Computed values

| Formula | Space group | Theory | Remark | Average high-frequency dielectric constant | n_avg (long-wavelength limit, mean over directions) |
|---|---|---|---|---|---|
| SrCaZnN2 | Cmcm | DFT-PBEsol | doubtful | 6.503 | 2.550 |